{"formula": "Na2O(110)/Ca3AsN(100) heterojunction, fit 2", "xc": "r2SCAN+rVV10 with HSE06 band edges", "valence-band offset (Na2O minus Ca3AsN) [eV]": -2.67, "conduction-band offset (Na2O minus Ca3AsN) [eV]": -0.708}
{"formula": "MoP(10-11)/cubic HfO2(111)", "xc": "r2SCAN+rVV10 with HSE06 band edges", "remark": "this method failed a lab check: a barrier's change between two metals on one substrate", "Schottky barrier height for electrons [eV]": 1.74, "Schottky barrier height for holes [eV]": 3.70}
{"formula": "solid solution of boron in aluminum at a temperature of 450 K", "xc": "r²SCAN", "intergranular segregation free energy [eV]": -0.783, "lowest site segregation energy ΔE_seg [eV]": -1.06, "volume increase per atom of solute in solid solution [Å3]": 10.8}
{"formula": "YF3(101)/KYS2(0001) interface", "xc": "r2SCAN+rVV10", "interface separation energy [J/m^2]": 0.580, "shortest interatomic distance across the interface [Å]": 2.40, "dipole-induced potential shift at the interface [eV]": 3.44}
{"formula": "P63/mmc Ti2GaN(0001) on Fm-3m MgO(100)", "xc": "r2SCAN+rVV10", "remark": "this method failed a lab check: work of separation", "interface separation energy [J/m^2]": 0.832}
{"formula": "P21/m Nb2Se3(10-1) on Pbca HfO2(001)", "xc": "r2SCAN+rVV10 with HSE06 band edges", "remark": "this method failed a lab check: a barrier's change between two metals on one substrate", "Schottky barrier height for electrons [eV]": 1.81, "Schottky barrier height for holes [eV]": 4.20}
{"formula": "ZnO(0001)A/Ca2SnO4(010) heterojunction", "xc": "r2SCAN+rVV10 with HSE06 band edges", "valence-band offset (ZnO minus Ca2SnO4) [eV]": 0.262, "conduction-band offset (ZnO minus Ca2SnO4) [eV]": -1.69}
{"formula": "CoSi2(111)/AlN(10-10), fit 2", "xc": "r2SCAN+rVV10 with HSE06 band edges", "remark": "this method failed a lab check: a barrier's change between two metals on one substrate", "Schottky barrier height for electrons [eV]": 2.46, "Schottky barrier height for holes [eV]": 3.18}
{"formula": "Au3Sr on amorphous HfSiO4", "xc": "r²SCAN", "remark": "a learned potential made the glass; this method failed a lab check: effective work function on HfO₂", "eWF [eV]": 3.77}
{"formula": "PbI2(0001) [4H polytype]/rhombohedral Al2O3(0001) heterojunction", "xc": "r2SCAN+rVV10 with HSE06 band edges", "valence-band offset (PbI2 minus Al2O3) [eV]": -0.140, "conduction-band offset (PbI2 minus Al2O3) [eV]": -6.14}
{"formula": "MoTeS/Mo0.25W0.75S2 heterobilayer", "xc": "HSE06 with r2SCAN's spin-orbit shift", "calculated band gap E_g of Mo0.25W0.75S2 [eV]": 2.05, "calculated band gap E_g of MoTeS [eV]": 1.49}
{"formula": "AlInP2(100) [zincblende (110)]/Nb2O5(100) heterojunction", "xc": "r2SCAN+rVV10 with HSE06 band edges", "valence-band offset (AlInP2 minus Nb2O5) [eV]": 2.74, "conduction-band offset (AlInP2 minus Nb2O5) [eV]": 0.820}